r2SCAN predicts that MgSe₂ (Pnnm, No. 58) (remark: without LO-TO splitting) has an ω_max(Γ) of 279 cm⁻¹.

PBEsol gives GaAsO₄ (gallium arsenate) (Cmmm, No. 65) (remark: doubtful: two programs disagree under PBEsol) a calculated direct gap E_g,dir of 0.668 eV.

PET-OMat-S (machine-learned potential) predicts that ZnK₂O₂ (I4/mmm, No. 139) has a lowest zone-center optical phonon frequency (negative if imaginary) of 63.82 cm⁻¹, an average lattice thermal conductivity at 300 K of 1.830 W m-1 K-1, a phonon thermal conductivity perpendicular to the c-axis at 300 K of 1.492 W m-1 K-1, a c-axis phonon thermal conductivity κ_ph at T = 300 K of 2.507 W m-1 K-1 and an isotropic average of the lattice thermal conductivity tensor at 300 K in the absence of isotopic disorder of 1.842 W m-1 K-1.

r2SCAN+D4 gives Zn2InGa3O8 (R-3m) an atomic volume of 10.8 Å3/atom.